Compound  Space group  System  Method  Remark  Formation energy [eV]
Sr₂Zn₄AlGe₃  P4̄m2  neutral Sr vacancy (V_Sr), 30-atom cell, from the pure elements  DFT (PBEsol)  -  3.0
Sc5Sn2Sb  I4/mcm  neutral Sc vacancy (11-fold site), 32-atom cell, from the pure elements  r²SCAN+SOC  doubtful: it includes the strain energy of another functional's geometry  1.5